DFT results

MACE-MPA-0 (machine-learned potential) gives Ti₂TaO₆ (P3̄1c, #163) a formation energy of -3.03 eV atom⁻¹.
HSE06 hybrid DFT gives PdPbSe₂O₆ (C2/c, #15) (at the lattice parameters of BaPdSe₂O₆) a calculated band gap of 3.08 eV.
GFN1-xTB (tight binding) predicts that 87R-silicon carbide (biaxially strained by +0.8% in the (0001) plane) (remark: doubtful: the result may have an error that comes from the set-up or the analysis) has a hole effective mass mh* harmonically averaged over directions of 0.869 m₀. When unstrained SiC (phase not stated) is measured, the hole mass is 1 m_e (mean value).
rVV10 gives C₃₀H₁₈ (C2/c, #15) (pressure: 2 GPa) an electron band mass of 0.96 m₀.